- H_ad–Ti_Mo complex, free-standing 2H-phase MoTe2 single layer: rev-vdW-DF2 (remark: the same atoms are lower as another defect; not checked against measurements) binding energy (positive if bound) for neutral pair from neutral constituents 1.15 eV